DFT results

formula & symmetry & case & theory & computed band gap [eV] \\
\hline
CuSn & P2/m & - & hybrid DFT (HSE06) & 0.00 \\
GeC & P4$_2$/mnm & using the SiC cell parameters & DFT (LDA) & 1.97 \\